Mn4LiCo7Si4 in Immm, No. 71, dopants on nearby sites by DFT (r2SCAN) → minimum distance between the two lithium atoms 2.837 Å
LiSn7Se8 in Fmmm, No. 69, dopants on nearby sites by DFT (r2SCAN) → minimum distance between the two lithium atoms 4.160 Å
Rh4LiSn7 in Imma, No. 74, two widely spaced dopants by DFT (r2SCAN) → minimum distance between the two lithium atoms 4.756 Å